Computed values

Q: What does HSE06 give for NbSi4C5 (I-4)?
A: The formation energy per atom is 0.0 eV per atom.

Q: What does PBEsol give for MgIr2Ga (P4/mmm)?
A: The formation energy per atom is -0.4 eV per atom.

Q: What does r²SCAN+SOC give for WTaGe2Si2 (Amm2)?
A: The formation energy per atom is -0.1 eV per atom.

Q: What does PBEsol give for NbMn4In (F-43m)?
A: The formation energy per atom is -0.1 eV per atom.

Q: What does LDA give for NaGaGeS4 (I-4)?
A: The formation energy per atom is -0.8 eV per atom.

Task: estimate the LDA result for SnSb2S2Te2 (R3m).
Answer: formation energy per atom -0.3 eV per atom

Q: What does PBEsol give for BaLaN (P4/nmm)?
A: The formation energy per atom is -0.8 eV per atom.

Task: estimate the mBEEF result for PbSbNO2 (Ima2).
Answer: formation energy per atom -0.6 eV per atom